MnC₅O₅I (Cmcm) was studied in r2SCAN+U+rVV10 shifted to the HSE06 gap, where its static refractive index n(0) equals 1.87, its high-frequency dielectric constant equals 3.49, its RI at 589 nm equals 1.92, its birefringence in the long-wavelength limit equals 0.078, its birefringence at 589 nm equals 0.100 and its Abbe number (ν_d) equals 21.

Within r2SCAN+rVV10 shifted to the HSE06 gap, Sr2BiGaS5 (Cmc21) is found to have a static refractive index n(0) of 2.53, a high-frequency dielectric constant of 6.41, a RI at 589 nm of 2.71, a birefringence in the long-wavelength limit of 0.069, a birefringence at 589 nm of 0.082 and a direct absorption onset at α = 1 μm⁻¹ of 2.73 eV.

AcPdIrO₆ (P3̄1c) was studied in r2SCAN shifted to the HSE06 gap, where its static refractive index n(0) equals 2.66, its high-frequency dielectric constant equals 7.07, its RI at 589 nm equals 3.88, its birefringence in the long-wavelength limit equals 0.267, its birefringence at 589 nm equals 0.704 and its direct absorption onset at α = 1 μm⁻¹ equals 1.68 eV.

C₃H₆N₄O₃ (C2/c) was studied in r2SCAN+rVV10 shifted to the HSE06 gap, where its static refractive index n(0) equals 1.69, its high-frequency dielectric constant equals 2.86, its RI at 589 nm equals 1.71, its birefringence in the long-wavelength limit equals 0.322, its birefringence at 589 nm equals 0.342 and its Abbe number (ν_d) equals 43.

RaPb₃Se₄ (Cmmm) was studied in r2SCAN+rVV10 shifted to the HSE06 gap, where its static refractive index n(0) equals 3.38, its high-frequency dielectric constant equals 11.4, its RI at 589 nm equals 4.42, its birefringence in the long-wavelength limit equals 0.027, its birefringence at 589 nm equals 0.081 and its direct absorption onset at α = 1 μm⁻¹ equals 1.53 eV.

Within r2SCAN+rVV10 shifted to the HSE06 gap, YMnInTe3 (Cmcm) is found to have a static refractive index n(0) of 3.12, a high-frequency dielectric constant of 9.73, a RI at 589 nm of 3.92, a birefringence in the long-wavelength limit of 0.117, a birefringence at 589 nm of 0.327 and a direct absorption onset at α = 1 μm⁻¹ of 1.70 eV.

KSrInCl₆ (P3̄1c) was studied in r2SCAN+rVV10 shifted to the HSE06 gap, where its static refractive index n(0) equals 1.66, its high-frequency dielectric constant equals 2.74, its RI at 589 nm equals 1.68, its birefringence in the long-wavelength limit equals 0.017, its birefringence at 589 nm equals 0.018 and its Abbe number (ν_d) equals 41.

Within r2SCAN+rVV10 shifted to the HSE06 gap, C16H18FNO2 (C2) is found to have a static refractive index n(0) of 1.67, a high-frequency dielectric constant of 2.79, a RI at 589 nm of 1.70, a birefringence in the long-wavelength limit of 0.093, a birefringence at 589 nm of 0.102 and an Abbe number (ν_d) of 29.

Tl₃ErSc₂Se₆ (C2/m) was studied in r2SCAN+rVV10 shifted to the HSE06 gap, where its static refractive index n(0) equals 2.87, its high-frequency dielectric constant equals 8.25, its RI at 589 nm equals 3.24, its birefringence in the long-wavelength limit equals 0.142, its birefringence at 589 nm equals 0.240 and its direct absorption onset at α = 1 μm⁻¹ equals 2.35 eV.

Within r2SCAN+rVV10 shifted to the HSE06 gap, NaBr₃ (sodium tribromide) (Pnma) is found to have a static refractive index n(0) of 2.12, a high-frequency dielectric constant of 4.50, a RI at 589 nm of 2.31, a birefringence in the long-wavelength limit of 0.805, a birefringence at 589 nm of 1.058 and an Abbe number (ν_d) of 7.0.

Within r2SCAN+rVV10 shifted to the HSE06 gap, Rb₂NbI₄Cl₂ (C2/m) is found to have a static refractive index n(0) of 2.11, a high-frequency dielectric constant of 4.44, a RI at 589 nm of 2.20, a birefringence in the long-wavelength limit of 0.050, a birefringence at 589 nm of 0.265 and a direct absorption onset at α = 1 μm⁻¹ of 1.76 eV.

Within r2SCAN+rVV10 shifted to the HSE06 gap, Cs₂LaInBr₆ (P2₁/c) is found to have a static refractive index n(0) of 1.86, a high-frequency dielectric constant of 3.45, a RI at 589 nm of 1.92, a birefringence in the long-wavelength limit of 0.028, a birefringence at 589 nm of 0.032 and an Abbe number (ν_d) of 17.